Calculations on the first intermediate in the aqueous cleavage of the Ti-O bond of Ti(OH)3-OSi(OH)3 (a cluster model of a silicate of Ti) by HF2⁻ (3 further explicit waters, etchant at 1 mol/L, a path on which the metal first binds the new group; at this point: with the bond whole and a new group other than water on the metal) with ωB97M-V/SMD//B3LYP-D4 yield a WBI of the Ti–O bond to the leaving group of 0.76, a q_IAO(central Ti) of 1.46 e, a net atomic charge of the leaving O from IAO population analysis of -0.96 e and a Wiberg bond index of the newly formed Ti–F bond of 0.64.
With ωB97M-V/SMD//B3LYP-D4, we obtain for the reaction intermediate for Ti–O bond cleavage by Cl⁻ in Ti(OH)3-OTi(OH)3 (TiO2 cluster model) in aqueous solution (3 further explicit waters, etchant at 1 mol/L, a path on which the metal first binds the new group; at this point: with the bond whole and a new group other than water on the metal) a WBI of the Ti–O bond to the leaving group of 0.45, a q_IAO(central Ti) of 1.35 e, a net atomic charge of the leaving O from IAO population analysis of -0.80 e and a Wiberg bond index of the newly formed Ti–Cl bond of 0.60.
With ωB97M-V/SMD//B3LYP-D4, we obtain for the fourth intermediate in the aqueous cleavage of the Ti-O bond of Ti(OH)3-OTi(OH)3 (a cluster model of TiO2) by two HF (3 further explicit waters, etchant at 1 mol/L, its parts already together, a path on which the metal first binds the new group; at this point: with the bond whole and a new group other than water on the metal) a WBI of the Ti–O bond to the leaving group of 0.43, a q_IAO(central Ti) of 1.46 e and a net atomic charge of the leaving O from IAO population analysis of -0.79 e.
With ωB97M-V/SMD//B3LYP-D4, we obtain for the first transition state in the aqueous cleavage of the Ti-O bond of Ti(OH)3-OSi(OH)3 (a cluster model of a silicate of Ti) by F⁻ (3 further explicit waters, etchant at 1 mol/L, a path on which the metal first binds the new group; at this point: Ti-F forms) a WBI of the Ti–O bond to the leaving group of 0.83, a q_IAO(central Ti) of 1.51 e, a net atomic charge of the leaving O from IAO population analysis of -0.93 e and a Wiberg bond index (WBI) for the incipient Ti–F bond of 0.08.
Calculations on INT2 for Ti–O cleavage by H3PO4 in the TiO2 cluster model TiF3-OTi(OH)3 in aqueous solution (3 further explicit waters, etchant at 1 mol/L, a path on which the metal first binds the new group; at this point: with the bond whole and a new group other than water on the metal) with ωB97M-V/SMD//B3LYP-D4 yield a WBI of the Ti–O bond to the leaving group of 0.39, a q_IAO(central Ti) of 1.62 e and a net atomic charge of the leaving O from IAO population analysis of -0.77 e.
Calculations on the second transition state in the aqueous cleavage of the Ti-O bond of TiF3-OTi(OH)3 (a cluster model of TiO2) by HF with H3O⁺ (3 further explicit waters, etchant at 1 mol/L, its parts already together, a path on which the metal first binds the new group; at this point: Ti-O breaks) with ωB97M-V/SMD//B3LYP-D4 yield a WBI of the Ti–O bond to the leaving group of 0.06, a q_IAO(central Ti) of 1.67 e and a net atomic charge of the leaving O from IAO population analysis of -0.55 e.
With ωB97M-V/SMD//B3LYP-D4, we obtain for the intermediate in the aqueous cleavage of the Ti-O bond of TiF3-OTi(OH)3 (a cluster model of TiO2) by HF with H3O⁺ (3 further explicit waters, etchant at 1 mol/L, its parts already together, a path on which the metal first binds the new group; at this point: with the bond whole and a new group other than water on the metal) a WBI of the Ti–O bond to the leaving group of 0.61, a q_IAO(central Ti) of 1.63 e and a net atomic charge of the leaving O from IAO population analysis of -0.66 e.
With ωB97M-V/SMD//B3LYP-D4, we obtain for the initial intermediate in aqueous-phase Ti–O bond breaking by HF2⁻ in the TiF3–OTi(OH)3 cluster model of TiO2 (3 further explicit waters, etchant at 1 mol/L, a path on which the metal first binds the new group; at this point: with the bond whole and a new group other than water on the metal) a WBI of the Ti–O bond to the leaving group of 1.14, a q_IAO(central Ti) of 1.63 e and a net atomic charge of the leaving O from IAO population analysis of -0.72 e.